First-principles data

orthorhombic SiCO4 (C222_1)
functional: HSE06@PBE
computed largest energy gap near the Fermi level: 8.383 eV
computed HOMO-LUMO energy gap ΔEHL: 8.383 eV

monoclinic Al3In4P5As2 (Cm), neutral antisite P on the As sublattice (next to 1 Al and 3 In), supercell of 42 atoms
functional: PBE
computed largest energy gap near the Fermi level: 1.063 eV
computed HOMO-LUMO energy gap ΔEHL: 1.063 eV